Simulation summary

crystal; space group; case; theory; remark; result
hydroxylated monoclinic HfO2(-111) slab carrying 2.3 bridging and 2.3 terminal OH groups per square nanometer; -; "band of the Hf-N stretch of NH bonded to C and Hf (mixed with the skeletal bend at CH bonded to two C; bend of NH bonded to C and Hf; the higher in wavenumber of 2 such; one mode per cell) at the reacting site after the step OH* + aniline → NHPh* + H2O, cell covering 1.3 square nanometres"; DFT-PBEsol; "such values missed their lab check in r2SCAN+rVV10; the product may have lower forms"; wave number (harmonic) 584 cm⁻¹
the reaction CH3CH2OH* → CH3CH2O* + H* on Mo(110) precovered with 8.9 Cl per nm²; -; 1.12 nm² cell; optB88-vdW//rev-vdW-DF2; "the same calculation in rev-vdW-DF2 missed its lab check on clean surfaces' barriers; the layer rearranges into a higher form than its reference, and a lower one may exist"; E_a,rev (from separately adsorbed products) 1.35 eV
amorphous In-Ga-Zn oxide (In:Ga:Zn = 10:1:1); -; "O atom (bonded to 4 In; 2.75 Å from the defect) at an O vacancy (charge 0; the missing O was bonded to 4 In; nearest metals In at 1.8 Å, In at 2.0 Å, In at 2.4 Å, In at 2.7 Å and In at 3.9 Å)"; DFT-r2SCAN; "such values missed their lab check; a learned potential made the glass"; "¹⁷O C_Q 3.71 MHz; quadrupole asymmetry parameter η 0.50"
hexagonal HfB2; P6/mmm; Pt solute, Δμ_i ≤ 0 and vacancy E_f ≥ 0 as the only bounds on the rich limits, no limits from other compounds; RPBE on r²SCAN geometries; "not checked against measurements; may not be converged with the cell's size; this route is in doubt"; "equilibrium interstitial diffusion activation energy Q in the Hf-rich limit, measured from its lowest-energy site 10.01 eV; equilibrium interstitial diffusion activation energy Q in the B-rich limit, measured from its lowest-energy site 9.92 eV"
orthorhombic Ni2Si; Pnma; vacancy-mediated migration of Os, Ni-site species + V_Ni pair, cell setting with b < a < c; PBEsol on r²SCAN geometries; "not checked against measurements; activation energies built on it missed their lab check"; "diffusion barrier along [010] 1.76 eV; in-plane (100) migration barrier, upper bound 2.44 eV; upper bound on the barrier to 3D long-range migration, E_m 2.94 eV; energy of the highest solute–vacancy exchange transition state above the lowest-energy solute–vacancy pair 1.76 eV"
amorphous In-Ga-Zn oxide (In:Ga:Zn = 4:1:1); -; "O atom (bonded to 3 In and 1 Zn; 2.95 Å from the defect) at interstitial H (charge +1; as a hydroxyl; nearest metals In at 2.5 Å, In at 2.6 Å, In at 2.6 Å, In at 2.7 Å and Ga at 2.8 Å)"; HSE06 on r²SCAN geometries; "such values missed their lab check; a learned potential made the glass"; ¹⁷O C_Q -0.52 MHz
the reaction CH3CH2OH* + Cl* → CH3CH2O* + HCl* on Ir(111) precovered with 7.8 Cl per nm²; -; 1.03 nm² cell; RPBE//rev-vdW-DF2; "not checked against measurements; the layer rearranges into a higher form than its reference, and a lower one may exist; the search may have missed a lower arrangement of the layer"; reaction energy with each species adsorbed separately 0.46 eV
unsupported 8-cation-layer Hf0.5Zr0.5O2 (011) slab cleaved from the monoclinic P21/c phase; -; 1 additional O incorporated as peroxide at each surface, cell area 38 Å², Hf and Zr on alternating atomic planes; r²SCAN+rVV10; not checked against measurements; "mean cation–anion bond length in cation layer 7 (numbered from the higher-vacuum-level side) 2.129 angstrom; mean cation–anion bond length in cation layer 8 (numbered from the higher-vacuum-level side) 2.083 angstrom"
O diffusing outward at the Mo/Si-terminated (110) surface of MoSi2 in its tetragonal form; -; 1.9 O nm⁻², initial state: lowest-energy site 2.15–4.3 Å deep, final state: lowest-energy site ≤ 2.15 Å deep; BEEF-vdW on rescaled rev-vdW-DF2 geometries; not checked against measurements; overall electronic energy barrier (w/o ZPVE) 0.79 eV
tetragonal HfSiO4; I41/amd; Ti–Y complex (Ti_Hf–Y_Hf), charge 0, spin 1/2, about C1 symmetry, nucleus: Y with 8 O at 2.20 to 2.43 Å, part of the defect, 2.33 Å from the atom with the most spin; DFT-HSE06; the isotropic part lacks core polarization; "isotropic part of the ⁸⁹Y hyperfine tensor 1.27 MHz; A_dip(⁸⁹Y) (A∥ = A_iso + 2A_dip) -0.49 MHz"
ZrO2 (polar orthorhombic, No. 29) doped with La on 3.12% of cation sites and H on 1.56% of anion sites; -; σ = 0, Zr31LaO63H SQS (one configuration), homogeneous P reversal through Pbcm, O anions traversing the metal planes; r²SCAN+rVV10; "this method missed its lab check; real films switch at far lower fields"; "E_c (intrinsic, max. path slope, forward) 13.5 MV/cm; homogeneous-switching coercive field from the path's steepest slope, backward 13.6 MV/cm"
a Si dangling bond (backed by three N) near the interface of Si3N4 on the polar faces of Al0.25Ga0.75N; -; 5.1 Å into the amorphous Si3N4 from interface 2, the N face, (000-1), of Al0.25Ga0.75N against Si3N4, total charge 0, reaction: Si• + NH3 → Si-NH2 + H; LC-ωPBE; "one path at one site in one model; the bonds that change differ from those named; an end point may not be fully relaxed; not checked against measurements"; "E_TS − E(DB⁰) − E(NH3, gas) 1.05 eV; E_FS relative to neutral DB + NH3(g) 0.63 eV"
non-crystalline Ga2O3; -; "Ga atom (bonded to 4 O; 3.99 Å from the defect) at interstitial H (charge +1; as a hydroxyl; nearest metals Ga at 2.3 Å, Ga at 2.6 Å, Ga at 2.7 Å, Ga at 2.7 Å and Ga at 2.9 Å)"; DFT-r2SCAN; "such values missed their lab check; a learned potential made the glass"; "⁷¹Ga quadrupolar coupling constant C_Q 7.6 MHz; quadrupole asymmetry parameter η 0.87"
reaction AlH(CH3)2* → AlH(CH3)* + CH3* on Al-terminated RuAl(100) precovered with 2.5 acac per nm²; -; 1.61 nm² cell, acac: acetylacetonate; harmonic transition-state theory on optB88-vdW//rev-vdW-DF2; "the same calculation in rev-vdW-DF2 missed its lab check on clean surfaces' barriers; the layer rearranges into a higher form than its reference, and a lower one may exist"; "log10 k_fwd (s⁻¹) at 200 °C 1.1; log10 k_fwd (s⁻¹) at 300 °C 3.1; log10 k_fwd (s⁻¹) at 400 °C 4.6; log10 of the reverse reaction rate per site in s⁻¹ at unit coverages and 300 °C -4.7; common logarithm of the reaction probability per surface collision from the gas phase at 300 °C, layer blocking not included -2.5"
bare (10-10) face of GaN; -; "Si atom (in Cl2HSi; bonded to H and 2 Cl, and to N of the surface) of reacted SiHCl3 (split into Cl2HSi (on Ga and N) and Cl (on Ga)), θ = 1.01 nm⁻²"; HSE06 ΔSCF on r²SCAN+rVV10 geometries; "not checked against measurements; other products may be lower"; Si 2p3/2 core-level shift relative to Si bonded to H and 3 Cl in gas-phase SiHCl3 -2.04 eV
Rh(C2H4)2Cp adsorbed on Rh(100); -; -; r²SCAN+rVV10//rev-vdW-DF2; "the same calculation in rev-vdW-DF2 missed its lab check; an adsorbate's ring lies on the surface, and has nearly left its metal; some starts fell apart, so it may be short-lived"; "formation energy (against Rh(C2H4)2Cp(g)) -4.07 eV; formation energy w.r.t. Rh(s) + CH4(g) + H2(g) 7.44 eV"
amorphous SiO2 with a surface OH density of 4.1 nm⁻²; -; "band of the Si-O stretch of OH bonded to Si (the lower in wavenumber of 2 such; one mode per cell) at the reacting site after the step O-H* + SiMe3(NMe2) → O-SiMe2(NMe2)* + CH4, cell covering 1.5 square nanometres"; rev-vdW-DF2; "one small patch, and a learned potential made the glass; the product may have lower forms"; mean length of the bonds involved in the stretch 1.638 angstrom
the second transition state in the aqueous cleavage of the Si-N bond of Si(CH3)(OH)2-NHSiH3 (a cluster model of SiCN) by HF with H3PO4; -; "3 further explicit waters, etchant at 1 mol/L, its parts already together, associative path; at this point: Si-N breaks"; ωB97M-V/SMD//B3LYP-D4; -; "Wiberg bond index of the Si–N bond to the leaving group 0.20; q_IAO(central Si) 1.82 e; IAO charge on the leaving N -0.97 e"
non-crystalline In2O3; -; "O atom (bonded to 4 In; 3.00 Å from the defect) at interstitial H (charge -1; as a hydroxyl; nearest metals In at 2.5 Å, In at 2.6 Å, In at 2.8 Å, In at 2.9 Å and In at 3.3 Å)"; LAK on r²SCAN geometries; "such values missed their lab check; a learned potential made the glass; it may ionize in a larger cell; metals trap two of the electrons, and in HSE06 such forms are almost never as stable as charge +1"; ¹⁷O C_Q -2.17 MHz
bare monoclinic-phase ZrO2 (001) substrate; -; "S atom (in C2H5S; bonded to C, and to 2 Zr of the surface) of reacted EtSH (split into C2H5S (on Zr) and H (on O)), θ = 0.93 nm⁻²"; PBEsol ΔSCF on r²SCAN+rVV10 geometries; "not checked against measurements; the surface is metastable, as it has a lower form; other products may be lower"; S 2p3/2 core-level shift (CLS) referenced to S bonded to H and C in gas-phase C2H5SH -1.96 eV
β-Si3N4(0001) with 6.0 NH2 and 6.0 NH per nm²; -; "etch step (*N)2SiF2 + HCl(g) + H2O(g) → (*N)SiClF2 + *NH + H2O(g) (HCl breaking the Si-N back bond, with H2O as the proton's relay; once the site has reacted with 1 HF; the site also has a dative bond to *NH2), 1.50 nm² cell"; HSE06-D3(BJ)//r²SCAN+rVV10; "not checked against measurements; other bonds change too"; ΔE on going from isolated reactants to isolated products at the preferred site among those tested -0.95 eV
aqueous cleavage of the In-O bond of In(OH)2(H2O)-OGa(OH)2(H2O) (a cluster model of an oxide of In, Ga, Zn or Sn, such as IGZO or ITO) by HF with H3O⁺; -; extra explicit H2O: 3, etchant: 1 mol/L, preassociated, pathway: metal binds incoming ligand first; PBE0-D3(BJ)/SMD//B3LYP-D4; "this method missed its lab check; the metal has fewer neighbors than in many solids, so may react far more easily than its film; the metal may hold too few waters; ωB97M-V's barriers on metals are below measured ones; forms with a further bridge, which can be much lower, were left out"; "overall free-energy barrier ΔG‡ (25 °C, largest climb from the reactants or any earlier minimum) 48.9 kJ/mol; log10 of the per-bond transition state theory rate in s⁻¹ at 25 °C with 1 M preformed etchant complex 4.2"
a-In–Ga–Zn–O with cation ratio In:Ga:Zn = 3:1:1; -; "O atom (bonded to 3 In and 1 Ga; 2.49 Å from the defect) at an O vacancy holding two H (charge 0; as two H on metals; the missing O was bonded to 3 In and 1 Zn; nearest metals In at 2.1 Å, In at 2.1 Å, Zn at 2.3 Å, In at 2.5 Å and Zn at 2.9 Å)"; HSE06 on r²SCAN geometries; "such values missed their lab check; a learned potential made the glass"; ¹⁷O C_Q 1.98 MHz
Co(CO)3(NO)* → Co(CO)3* + NO* on H-precovered, Si-terminated CoSi2(111) (8.1 H/nm²); -; 1.12 nm² of surface per periodic cell; optB88-vdW//rev-vdW-DF2; "the same calculation in rev-vdW-DF2 missed its lab check on clean surfaces' barriers; the layer rearranges into a lower form than its reference; counts from the reactant's rearranged layer; the top may be too high, as its layer is in a higher form than the reactant's; DFT didn't follow the whole path"; energy barrier for the surface reaction from the adsorbed initial state 0.35 eV
(11-20)-oriented α-AlF3; -; ligand transfer F* + SiHCl(CH3)2 → Cl* + SiHF(CH3)2, which hands Cl to a top Al atom (originally bonded to 5 F), simulation cell with a 1.39 nm² cross-section parallel to the surface; HSE06-D3(BJ)//r²SCAN+rVV10; not checked against measurements; energy of the lowest-energy bound state located relative to the separated reactants -1.48 eV
elementary step *SiH2Br2 → *SiH2Br + *Br over Sc/Si-terminated ScSi(010) (lattice parameters ordered c < a < b); -; -; harmonic transition-state theory on optB88-vdW//rev-vdW-DF2; "the same calculation in rev-vdW-DF2 missed its lab check on barriers; an adsorbate has partly split; it probably has a faster way to split; no saddle was found on the path"; "log10 k_fwd (s⁻¹) at 200 °C 13.0; log10 k_fwd (s⁻¹) at 300 °C 13.1; log10 k_fwd (s⁻¹) at 400 °C 13.1"
gaseous PdCpH⁺; -; doublet, rearranged, cation of: (cyclopentadienyl)hydridopalladium; ωB97X-D3(BJ); -; closest Pd-C distance 2.219 angstrom
amorphous ternary oxide containing indium and gallium in a mole ratio of 1 to 2; -; Ga atom (bonded to 5 O at 1.88 to 2.02 Å) (the higher in coupling of 2 such), melt-quench model no. 5, without defects; LAK on r²SCAN geometries; "such values missed their lab check; a learned potential made the glass"; ⁷¹Ga quadrupolar coupling constant C_Q 15.8 MHz
amorphous ternary oxide containing gallium and zinc in a mole ratio of 1 to 5; -; "Zn atom (bonded to 4 O; to 3 O without the defect; 3.34 Å from the defect) at interstitial H (charge +1; as a hydroxyl; nearest metals Zn at 2.4 Å, Zn at 2.4 Å, Zn at 2.5 Å, Zn at 2.5 Å and Zn at 2.7 Å)"; DFT-r2SCAN; "such values missed their lab check; a learned potential made the glass; the sign means little, as η is near 1"; "⁶⁷Zn quadrupolar coupling constant C_Q -35.2 MHz; quadrupole asymmetry parameter η 0.90"
Ge(100) 2×1 with each dimer SH-capped on one atom and H-capped on the other, the SH-capped atoms all on the same side of the row; -; etch step (*Ge)2(*GeH)Ge(SH) + HF(g) + HF(g) → (*Ge)(*GeH)GeF(SH) + *GeH + HF(g) (HF breaking the Ge-Ge back bond, with a second HF as the proton's relay), site Ge starting with bonds to S at 2.26 Å and to Ge at 2.45, 2.46, 2.50 Å, 1.28 nm² cell; r²SCAN+rVV10; this method missed its lab check on barriers; "activation energy E_a, referenced to the adsorbed state 1.50 eV; transition state energy with respect to the separated reactants 0.46 eV; activation energy of the reverse reaction, measured from the adsorbed products 0.55 eV"
non-centrosymmetric orthorhombic ZrO2 (Pca2_1) with a cation-site Al fraction of 12.5%, a compensating O-site vacancy fraction of 3.12% and dopant clustering on adjacent sites; -; zero external stress, Zr28Al4O62 periodic cell, one domain, index 1 for the long axis and 3 for the polar axis, pointing along P relative to fluorite; DFT (LDA); not checked against measurements; "piezoelectric constant e33 -2.50 C m⁻²; piezoelectric constant e31 -1.07 C m⁻²; piezoelectric constant e32 -2.24 C m⁻²; piezoelectric constant e15 -0.04 C m⁻²; piezoelectric constant e24 0.63 C m⁻²"
orthorhombic MoCo2B4; Immm; (100) single crystal, in-plane transport perpendicular to [010], fully diffuse surface scattering (p = 0); r²SCAN + a Boltzmann size-effect model; "not checked against measurements; its bulk resistivity comes from a calculation that missed its lab check"; "film resistivity ρ at t = 5 nm, T = 295 K 35.2 μΩ-cm; film resistivity ρ at t = 10 nm, T = 295 K 26.4 μΩ-cm; film resistivity ρ at t = 20 nm, T = 295 K 21.2 μΩ-cm"